Calculated properties

formula  case  theory  remark  result
α-cristobalite SiO2(101) with 4.9 Si-H per nm²  etch step (*O)3SiH + HF(g) → (*O)2SiHF + *OH (HF breaking the Si-O back bond), simulation box with 1.63 nm² in-plane area  r²SCAN+rVV10  charges from the smooth valence density  transition-state Bader charge q of the reacting silicon atom 3.10 e; transition-state Bader charge q of the reacting oxygen atom -1.56 e; transition-state Bader charge q of the reacting fluorine atom -0.81 e; transition-state Bader charge q of the reacting hydrogen atom 0.70 e
a-Si₃N₄ slab terminated by NH₂ (4.3 nm⁻²) and NH (4.3 nm⁻²)  reaction [CHO2]* + HfCl4 → Cl* + [CHO2]HfCl3 at a full inhibitor layer of HCOOH (bound by HCOOH + NH2* → CHO2* + NH3; 4.3 per nm²), 1.16 nm² of surface per supercell  r²SCAN+rVV10  one patch of a glass that a learned potential made; the slab has a lower form  transition-state Bader charge of the reacting Si atom 3.13 e; transition-state Bader charge of the reacting O atom -1.37 e; transition-state Bader charge of the reacting Hf atom 2.49 e; transition-state Bader charge of the reacting Cl atom -0.74 e